Computed values

Compound & Case & Functional & Remark & Result \\
\hline
substrate-free (0001) slab of 4 cation planes cut from hexagonal La$_2$O$_3$ (space group P-3m1) & planes indexed in a 3.9 × 3.9 × 6.1 Å lattice, (2×2) surface mesh, loading of 5 HF/53 Å² on each face & r2SCAN+rVV10 & not checked against measurements; the film left that phase as it relaxed, and what it became depends on the search; the phase may yet survive in DFT & effective coordination number in cation layer 1 (counted from the surface, mean of both faces) 7.4; effective coordination number in cation layer 2 (counted from the surface, mean of both faces) 6.2 \\
T-phase (P42/nmc) HfO$_2$ (112) film with 8 layers of metal ions and vacuum on both sides & indexed with a = 3.6 Å, b = 3.6 Å, c = 5.2 Å, coverage of 4 H$_2$O per 36 Å² on each surface & r2SCAN+rVV10 & not checked against measurements; it may have no barrier to the lower form; only metastable & effective coordination number in cation layer 1 (counted from the surface, mean of both faces) 7.2 \\
T-phase (P42/nmc) Hf$_{0.5}$Zr$_{0.5}$O$_2$ (001) film with 6 layers of metal ions and vacuum on both sides & indices based on a 3.6 × 3.6 × 5.2 Å unit cell, alternating Hf/Zr layers, 2 substitution(s) of 2 F for one O per 26 Å² on each side & r2SCAN+rVV10 & not checked against measurements; it may have no barrier to the lower form; only metastable & effective coordination number in cation layer 1 (counted from the surface, mean of both faces) 6.6 \\
free-standing wurtzite (P6_3mc) ZnO(0001) slab with 6 cation layers & 2×2 surface unit cell, area 36 Å², 3 F⁻ added to the positively charged face and an equal number of H⁺ to the negatively charged face & r2SCAN+rVV10 & not checked against measurements & effective coordination number in cation layer 1 (counted from the polarization's positive face) 5.2; effective coordination number in cation layer 2 (counted from the polarization's positive face) 3.9; effective coordination number in cation layer 3 (counted from the polarization's positive face) 3.9; effective coordination number in cation layer 4 (counted from the polarization's positive face) 3.9; effective coordination number in cation layer 5 (counted from the polarization's positive face) 3.9; effective coordination number in cation layer 6 (counted from the polarization's positive face) 3.8 \\
free-standing wurtzite (P6_3mc) GaN(0001) slab with 6 cation layers & 2×2 surface unit cell, area 35 Å², 1 Cl⁻ added to the positively charged face and an equal number of H⁺ to the negatively charged face & r2SCAN+rVV10 & not checked against measurements; without spin, though a triplet is lower in r2SCAN+rVV10; it may have no barrier to the lower form; only metastable & effective coordination number in cation layer 1 (counted from the polarization's positive face) 3.2; effective coordination number in cation layer 2 (counted from the polarization's positive face) 3.9; effective coordination number in cation layer 3 (counted from the polarization's positive face) 3.9; effective coordination number in cation layer 4 (counted from the polarization's positive face) 3.9; effective coordination number in cation layer 5 (counted from the polarization's positive face) 3.9; effective coordination number in cation layer 6 (counted from the polarization's positive face) 3.8 \\
5-cation-layer CeO$_2$(111) slab (fluorite, Fm-3m) in vacuum & 51 Å² surface cell, 1 × (one O swapped for 2 Cl) on each of the top and bottom faces & r2SCAN+rVV10 & not checked against measurements & effective coordination number in cation layer 1 (counted from the surface, mean of both faces) 6.9; effective coordination number in cation layer 2 (counted from the surface, mean of both faces) 8.0; effective coordination number in cation layer 3 (counted from the surface, mean of both faces) 8.0 \\